SiHCl2* → SiHCl* + Cl* on the Si-terminated Mo5Si3(110) surface / RPBE//rev-vdW-DF2 / intrinsic activation energy of the surface step, from the adsorbed reactant: 0.82 eV
monoclinic HfO2(010) sandwiched between W(110) electrodes with 5.6 additional O atoms/nm², O atom (bonded to 1 Al at 2.00 Å, 2 W at 2.12 to 2.33 Å and 1 Hf at 2.28 Å; bonded to the added Al; 1.8 Å into the monoclinic HfO2(010) from the electrode's outer plane) at Al on Hf's site (3.0 Å into the monoclinic HfO2(010) from the electrode's outer plane) in a stack / PBEsol ΔSCF on r2SCAN geometries (remark: atoms' shifts narrowly missed their lab check; one small model of the interface; the oxide's binding energies are probably too high) / O 1s core-level binding energy referenced to EF and calibrated against one experimental peak: 530.76 eV
Al2O3 (amorphous, 7.2 surface F per nm²), surface Al atom (bonded to F and 3 O, and to N of the adsorbate; 1.5 Å below the adsorbate-free surface's top heavy atom) beside intact adsorbed SiH3(NiPr2), θ = 0.90 nm⁻² / PBEsol ΔSCF on r2SCAN+rVV10 geometries (remark: its lab check passed, but had no case like this; one small patch, and a learned potential made the glass; the surface is metastable, as it has a lower form; its calibration, in a metal, may not carry over; a bond of the surface opens) / Al 2p3/2 BE (vs. E_vac of the adsorbate-free surface, one-point calibration to experiment): 81.58 eV
F-terminated β-Ga2O3(010) (11.6 F/nm²), ligand transfer F* + HI → I* + HF, which hands I to a top Ga atom (originally bonded to 3 F and 2 O), lateral cell area of 1.37 nm² / r2SCAN+rVV10 (remark: the surface is metastable, as it has a lower form) / zero-point vibrational energy correction to the adsorption energy before reaction: 0.05 eV
SiF(CH3)2(ads) on Mo(110) / RPBE//rev-vdW-DF2 (remark: the same calculation in rev-vdW-DF2 missed its lab check) / E_form using CH4, SiH4, HF and H2 gases as references: -0.82 eV
low-density a-InGaZnO4 (ρ = 5.53 g/cm³), Zn atom (neighbours O at 1.88, 1.92 and 1.93 Å; nearest metal In at 3.09 Å; 2.01 Å from the defect) at an O vacancy (charge +1; the missing O was bonded to 1 In, 1 Ga and 2 Zn; nearest metals Ga at 1.8 Å, Zn at 2.0 Å, In at 2.3 Å, Zn at 2.6 Å and Ga at 3.5 Å) / LAK on r2SCAN geometries (remark: not checked against measurements; a learned potential made the glass; the isotropic part lacks core polarization; this form is never the stable one in HSE06) / A_iso(⁶⁷Zn): 130 MHz / ⁶⁷Zn hyperfine principal value (smallest in magnitude): 122 MHz / principal value of A(⁶⁷Zn) with the second-largest magnitude: 123 MHz / largest-magnitude principal value of the ⁶⁷Zn hyperfine tensor: 145 MHz
gaseous Ir(iPr-amd)⁺, cation of: (N,N'-diisopropylacetamidinato)iridium / ωB97M-V//ωB97X-D3(BJ) / spin multiplicity of the lowest electronic state: 2
amorphous HfO2 with 6.7×10¹⁴ OH/cm², reaction O-H* + Ru(tmm)(CO)3 → O-Ru(CO)3(tmm·H)* (Ru(tmm)(CO)3 = tricarbonyl(trimethylenemethane)ruthenium) at a full inhibitor layer of bis(dimethylamino)dimethylsilane (bound by SiMe2(NMe2)2 + H* → SiC4H12N* + C2H7N; 1.7 per nm²), less one molecule per cell,, lateral cell area: 1.19 nm² / HSE06-D3(BJ)//r2SCAN+rVV10 (remark: not checked against measurements; one patch of a glass that a learned potential made) / ΔE‡ relative to the separated reactants: 0.62 eV / energy barrier with respect to the adsorbed state: 1.68 eV / change in transition-state energy on inhibition, inhibited minus uninhibited, most favourable site on each surface: 0.23 eV / energy change of reaction from isolated reactants to adsorbed products: -0.50 eV
adsorbate-free Ru(0001), Mo atom (in ClMoO2; bonded to 2 O and Cl, and to Ru of the surface) of the adsorbed product of the step MoO2Cl2 → MoO2Cl* + Cl*, θ = 0.99 nm⁻² / r2SCAN on r2SCAN+rVV10 geometries (remark: the product may have lower forms) / ground-state QTAIM charge of Mo: 1.84 e / q_Bader(Mo) with the core hole (hole charge included): 1.40 e / core-hole-induced increase in the adsorbate's Bader electron count (overestimates CT): 1.17
one Ni atom on a perfect GaS monolayer without a substrate / r2SCAN+rVV10 (remark: not checked against measurements) / through-plane migration barrier across the sheet from the deepest site: 1.78 eV
amorphous InZnO_x (In/Zn = 1/2), O atom (neighbours Zn at 1.89 Å (which has 4 O), Zn at 1.89 Å (4 O), In at 2.03 Å (5 O); 2.69 Å from the defect) at an O vacancy holding one H (charge +1; as H on metal; the missing O was bonded to 1 In and 3 Zn; nearest metals Zn at 1.6 Å, Zn at 2.3 Å, In at 2.3 Å, Zn at 2.9 Å and Zn at 3.6 Å) / LAK ΔSCF on r2SCAN geometries (remark: not checked against measurements; a learned potential made the glass; includes a lasting rearrangement of the glass; without the cell's charged background, about 0.2 eV higher per unit of positive charge) / O 1s core-level binding energy shift relative to the O average in the defect-free film: -0.16 eV
HfNF* → HfF* + N* on the Hf/N-terminated HfN(100) surface / harmonic transition-state theory on optB88-vdW//rev-vdW-DF2 (remark: the same calculation in rev-vdW-DF2 missed its lab check on barriers; the saddle has no imaginary mode on a rigid slab; the program warned about an electronic state) / base-10 logarithm of the forward reaction rate constant in s⁻¹ at 200 °C: -20.1 / base-10 logarithm of the forward reaction rate constant in s⁻¹ at 300 °C: -14.3 / base-10 logarithm of the forward reaction rate constant in s⁻¹ at 400 °C: -10.2